Calculated properties

Compound	Symmetry	Case	Functional	Remark	Electron work function [eV]
Nb4Mo	No. 87	(110) face, 5.1 Å thick	DFT-LDA	-	3.59
Ti3RuZn2	-	(101)-oriented film, parent-cubic {310} orientation, thickness of about 9 Å, with replacement of the outermost titanium by zirconium	r2SCAN meta-GGA	doubtful	3.55
HfNb2VN4	No. 156	(11-20) face, 5.9 Å thick	HSE06 hybrid DFT	-	3.72
Y2Pt2Sn	No. 127	(100) face, 11.4 Å thick	HISS+SOC	-	3.07
LaRuIn4	No. 51	(001) face, 22.2 Å thick	r2SCAN meta-GGA	-	3.33
WP2	No. 36	(100) face, 6.3 Å thick	r2SCAN meta-GGA	-	5.03
Co2PtNiAl2	No. 99	(110) face, 7.9 Å thick	r2SCAN meta-GGA	-	4.96
HfTa2Nb2	-	(0001) film, about 10 Å thick (on the ordered crystal's own axes)	HSE06 hybrid DFT	-	3.97
SbSe2	-	neutral Sb vacancy in a sheet, 48-atom cell	MS0	-	5.35
V9Ir	No. 12	(010) face, 8.4 Å thick	DFT (PBEsol)	-	4.82
Y5InTe4	-	(001)-oriented film, around 9 Å in thickness, indices relative to the ordered structure's axes, outermost In exchanged for Tl	DFT-LDA	-	3.49
Mn3Sn	-	(10-10)-oriented film, around 9 angstroms thick, outermost tin swapped out for platinum	HSEsol	doubtful: the result may owe much to the strain of another method's geometry	4.49
Cs2Ge3Te5	No. 12	(010) face, 6.5 Å thick	AM05	-	3.78
HfZrN2	C2/m	(010) surface, 7.9 Å film	r2SCAN meta-GGA	-	4.01
AgCu2Zn3	No. 123	(110) face, 4.0 Å thick	DFT (PBEsol)	-	4.39
Mn2AlSi	No. 123	(110) face, 8.1 Å thick	DFT (PBEsol)	-	4.77
YPdNiIn	-	(110)-oriented film, around 9 angstroms thick, outermost indium swapped out for lead	TASK	-	2.79
rock-salt NpAs	-	(001) face, 8.6 Å thick	r2SCAN meta-GGA	-	3.55
Zr3Te	-	(110)-oriented film, around 10 angstroms thick, outermost tellurium swapped out for sulfur	DFT (PBEsol)	-	3.69
BaAu4As2	No. 12	(100) face, 4.0 Å thick	r²SCAN+D3(BJ)-ATM+SOC	-	3.93
Sc6Si2C	No. 225	(111) face, 10.0 Å thick	r2SCAN meta-GGA	-	3.70
Ag4In	No. 166	(10-11) face, 5.1 Å thick	HSE06 hybrid DFT	-	4.09
AuGa	No. 194	(11-20) face, 9.6 Å thick	SCAN+rVV10	-	4.59
Mg2La3Au3Sn	No. 38	(010) face, 6.5 Å thick	r2SCAN meta-GGA	-	2.88